Ga2Al2NP3 (Cm), -1% biaxial strain in the (100) plane | HSE | electron band mass: 0.33 m_0
Mg2HgZn2S5 (I-4m2) | r2SCAN-L | electron band mass: 0.24 m_0
BaCa5O6 (C2/m) | GGA-PBEsol (remark: doubtful) | electron band mass: 0.54 m_0
Al3GaSe6 (Cm) | GGA-PBEsol | electron band mass: 0.38 m_0